First-principles data

Compound  Space group  Case  Theory  Remark  Result
NiSi2  Fm-3m  (111) surface, 12.6 Å film  LDA (VWN)  -  N(E) within ~0.2 eV of EF 0.331 states/eV per atom
Al₅Cu₂Ag₂Ni  Cm, no. 8  (010) slab, 4.1 Å film  PBEsol  -  N(E) within ~0.2 eV of EF 0.626 states/eV per atom
FeI2  P-3m1  sheet, 2 layers  rVV10  -  N(E) within ~0.2 eV of EF 1.140 states/eV per atom; spin polarization ratio near the Fermi energy -97.51 %; maximum spin magnetic moment on a single atom 3.382 Bohr magnetons
SnCuO2  P4mm  -  LDA  doubtful: it relaxed to a cell whose proportions differ from the given one's by over 8%  N(E) within ~0.2 eV of EF 0.469 states/eV per atom; Fermi-surface average of vF 3.330 10⁵ m/s
MoW₂Si₆  I4/mmm, no. 139  (110) slab, 6.8 Å film  r²SCAN  -  N(E) within ~0.2 eV of EF 0.602 states/eV per atom
IrPtSi2  P21/m  -  PBE  -  N(E) within ~0.2 eV of EF 0.137 states/eV per atom
VTiGe₂Si₂  C2, no. 5  (100) slab, 4.2 Å film  LDA  -  N(E) within ~0.2 eV of EF 0.619 states/eV per atom
β-Sn  I41/amd  (100) surface, 8.9 Å film  PBE  doubtful: the k-mesh, or the interpolation on it, may be too coarse  N(E) within ~0.2 eV of EF 0.614 states/eV per atom